Simulation summary

Within r2SCAN, hexagonal La2Al [P6_3/mmc, no. 194] is found to have a ΔEf of -0.28 eV atom⁻¹.

Within r2SCAN+D4, monoclinic YTeBr [P2_1/m, no. 11] is found to have a ΔEf of -1.85 eV atom⁻¹.

Ca2HfS4 [Cmmm] was studied in r2SCAN+rVV10, where its ΔEf equals -2.19 eV atom⁻¹.

Within r2SCAN, rhombohedral RaGaGe3H [R3m, no. 160] is found to have a ΔEf of -0.27 eV atom⁻¹.